formula & case & functional & remark & kB T² d ln k/dT for the reaction from the adsorbed state at 250 °C [eV] & log10 of the forward rate constant from the adsorbed state (s⁻¹) at 250 °C & log10(k_rev/s⁻¹) at 250 °C & log10 of the reaction probability at 250 °C \\
\hline
methyl-terminated amorphous SiO2 with residual OH (2.8 Si-CH3 and 1.4 OH per nm²), a model of SiOCH & reaction [C4H12NSi]* + Ru(tmm)(CO)3 → [C4H12NSi]Ru(tmm)(CO)2* + CO (Ru(tmm)(CO)3 = tricarbonyl(trimethylenemethane)ruthenium) at a full inhibitor layer of bis(dimethylamino)dimethylsilane (bound by SiMe2(NMe2)2 + H* → SiC4H12N* + C2H7N; 0.7 per nm²), 1.45 nm² slab cell, gas phase at 10 Pa & transition-state theory on ωB97M-V//r2SCAN+rVV10 & not checked against measurements; an unconfirmed saddle; one patch of a glass that a learned potential made; the slab may have a lower form; with estimated vibrations & 1.83 & -4.5 & 3.2 & -17.2 \\